- HBr adsorbed on hydroxylated α-Al<sub>2</sub>O<sub>3</sub>(0001), with 5.1 terminal OH and 5.1 bridging OH per nm², coverage 0.73 per nm², reacted: split into Br (on Al) and H (on O), 1 Br-H bond opened: rev-vdW-DF2//r²SCAN+rVV10 (remark: not checked against measurements; other products may be lower) adsorption energy with surface reaction, referenced to the gas-phase molecule (exothermic negative) -1.07 eV